{"compound": "ferroelectric Pca2_1 Hf0.5Zr0.5O2(001) film sandwiched between O-terminated IrO2(100) electrodes under short-circuit conditions", "system": "8 cation planes thick, ordered alloy, rutile IrO2 strained to fit the film, abrupt single-domain model, polarization counted from cubic fluorite, with 1 O removed for each outermost cation at its top interface, polarized toward the top interface, planes counted from the interface that the polarization points away from", "method": "r2SCAN+rVV10", "remark": "not checked against measurements; some inner layers became tetragonal or distorted; an electrode reconstructed", "average cation Bader charge in cation layer 1 [e]": 2.65, "average cation Bader charge in cation layer 2 [e]": 2.67, "average cation Bader charge in cation layer 3 [e]": 2.68, "average cation Bader charge in cation layer 4 [e]": 2.67, "average cation Bader charge in cation layer 5 [e]": 2.67, "average cation Bader charge in cation layer 6 [e]": 2.67}
{"compound": "hydroxylated α-Al2O3(0001) with a bridging OH density of 15.3 nm⁻²", "system": "band of the antisymmetric Si-O stretch of O bonded to C and Si (one mode per cell) at the reacting site after the step O-H* + SiPh(OMe)3 → O-SiPh(OMe)2* + MeOH, 1.4 nm² cell", "method": "rev-vdW-DF2", "remark": "not checked against measurements; the product may have lower forms", "IR band intensity per simulation cell (electric field along the surface normal) [km/mol]": 4.1}
{"compound": "OH-terminated α-cristobalite SiO2(101) with 4.9 single Si-OH groups per nm²", "system": "band of the O-H stretch of OH bonded to Hf (the 2nd highest in wavenumber of 3 such; one mode per cell) at the reacting site before the step Hf-O-H* + SiMe3(NMe2) → Hf-O-SiMe3* + HNMe2 (earlier: HfCl4 binds at O-H and loses Cl as HCl, then H2O replaces the grafted group's Cl with OH, releasing HCl (three times)), 1.6 nm² cell", "method": "rev-vdW-DF2", "mean bond length ⟨r⟩ of the stretching bonds [Å]": 0.969}
{"compound": "the aqueous equilibrium [Mo(OH)4(H2O)2] + C6H8O7 ⇌ [Mo(C6H6O7)(OH)2(H2O)] + 3 H2O", "system": "ligand, in any protonation state: citrate", "method": "PBE0-D3(BJ)/SMD//B3LYP-D4 with 12 explicit outer waters", "remark": "not checked against measurements, and ωB97M-V/SMD's mean absolute error on binding constants is 2.5 log units", "decimal logarithm of the equilibrium constant K at 25 °C": 11.7}
{"compound": "initially clean Mo(211) after adsorption of 12.4 N atoms per nm²", "system": "reaction N(g) → N(surface), 0.97 nm² cell", "method": "r2SCAN+rVV10", "remark": "this method missed its lab check; a rebuilt layer, which a real surface needn't reach; r2SCAN+rVV10's magnetism here may be an artefact", "mean energy change of the reaction on going from zero to this coverage [eV]": -6.39}
{"compound": "clean (111) surface of copper", "system": "surface Cu atom (bonded to 9 Cu, and to N of the adsorbate; 0.2 Å above the adsorbate-free surface's top heavy atom; one of 2 alike) beside intact adsorbed SiMe(NMe2)3, coverage 1.14 per nm²", "method": "r2SCAN+rVV10", "lower end of the Cu–Cu bond-length range [Å]": 2.54, "maximum bond distance r_max(Cu–Cu) [Å]": 2.64, "d(Cu–N_ads) [Å]": 2.33}
{"compound": "clean InP(110) surface", "system": "etch step (*Cl)(*PCl)InCl2 → the surface without it + InCl3(g) (InCl3 leaving; once the site has reacted with 3 Cl2), 1.47 nm² cell", "method": "r2SCAN+rVV10", "remark": "it's only for a move to another site; the saddle may be that of another motion", "zero-point correction to the activation barrier [eV]": -0.02}
{"compound": "single adsorbed tantalum atom on (111)-oriented platinum strained 3% in biaxial tension", "method": "RPBE", "remark": "not checked against measurements", "adatom migration barrier for hopping in the most favorable direction [eV]": 0.371}